DFT results

* NaLiAl2Te4 (space group I-4): DFT (r2SCAN) magnetic moment 0.00 μ_B/atom
* SrNbO2N (strontium niobium oxynitride) (space group I4cm): r2SCAN+rVV10 magnetic moment 0.00 μ_B/atom
* BrOTm (space group R-3m): vdW-DF-cx (remark: 4f moments left out) magnetic moment 0.00 μ_B/atom
* AgS2V (space group P-6m2): DFT (r2SCAN) magnetic moment 0.00 μ_B/atom
* SrCuThPS2 (space group Cmcm): r2SCAN+rVV10 magnetic moment 0.00 μ_B/atom
* KSr(CO3)F (potassium strontium fluorocarbonate) (space group P-6m2): DFT (r2SCAN) magnetic moment 0.00 μ_B/atom
* FeRh2Zn (space group Fm-3m): DFT (r2SCAN) magnetic moment 1.10 μ_B/atom
* MoCu2Ga4 (space group I4/mmm): DFT (r2SCAN) magnetic moment 0.00 μ_B/atom
* B2F2O5Sc2 (space group Cmmm): DFT (r2SCAN) magnetic moment 0.00 μ_B/atom
* CaH5LaPd (space group I4mm): DFT (r2SCAN) magnetic moment 0.00 μ_B/atom
* K2BaCu3As3 (space group R-3c): r2SCAN+rVV10 magnetic moment 0.00 μ_B/atom
* BaBr4Tl2 (space group Pmmn): r2SCAN+rVV10 magnetic moment 0.00 μ_B/atom
* O15Te3W2 (space group P2/c): DFT (r2SCAN) magnetic moment 0.00 μ_B/atom
* icosahedral boron arsenide (B6As): DFT (r2SCAN) magnetic moment 0.00 μ_B/atom
* SSb2Te2 (space group R-3m): rev-vdW-DF2 magnetic moment 0.00 μ_B/atom
* TlBiZr2Cl4 (space group P-6m2): r2SCAN+rVV10 magnetic moment 0.00 μ_B/atom
* Fe2RuIr (space group I4/mmm): DFT (r2SCAN) magnetic moment 0.00 μ_B/atom
* Ba2PtRh3 (space group R-3m): r2SCAN+rVV10 (remark: the magnetic order is undecided) magnetic moment 0.09 μ_B/atom
* GaS2Y (space group R-3m): hybrid DFT (HSE06) magnetic moment 0.00 μ_B/atom
* ClI2Rb (space group R3m): r2SCAN+rVV10 magnetic moment 0.00 μ_B/atom
* I6Li2Pd (space group C2/m): r2SCAN+rVV10 magnetic moment 0.00 μ_B/atom
* NaSr2Ge2N2 (space group P21/m): r2SCAN+rVV10 magnetic moment 0.00 μ_B/atom
* In4LiMg (space group I4/mcm): DFT (r2SCAN) magnetic moment 0.00 μ_B/atom
* InRuY2 (space group P4/mmm): DFT-PBE magnetic moment 0.00 μ_B/atom
* GeSb2Se4 (space group R-3m): r2SCAN+rVV10 magnetic moment 0.00 μ_B/atom
* F6In3NaO2 (space group P-3m1): DFT (r2SCAN) magnetic moment 0.00 μ_B/atom
* Na3Ba5Pt (space group I4mm): DFT (r2SCAN) magnetic moment 0.00 μ_B/atom
* Ir2SSe2Sn (space group Pm): r2SCAN+rVV10 magnetic moment 0.00 μ_B/atom
* FeP6Pd (space group C2/m): DFT (r2SCAN) magnetic moment 0.00 μ_B/atom
* YTcRhB2 (space group Fdd2): DFT (r2SCAN) magnetic moment 0.00 μ_B/atom
* AgAsSe (space group P-3m1): r2SCAN+rVV10 magnetic moment 0.00 μ_B/atom
* BiCl3 (bismuth trichloride) (space group R32): r2SCAN+D4 magnetic moment 0.00 μ_B/atom